Computed values

LuNi$_{2}$Ge$_{2}$ (space group I4/mmm, no. 139), after r2SCAN structural relaxation by r2SCAN with spin–orbit coupling => G/A (ballistic) across (001) 0.764 ×10¹⁵ S/m², G/A (ballistic) across (100) 0.639 ×10¹⁵ S/m², G/A (ballistic) across (110) 0.620 ×10¹⁵ S/m², G/A (ballistic) across (101) 0.681 ×10¹⁵ S/m², G/A (ballistic) across (111) 0.643 ×10¹⁵ S/m²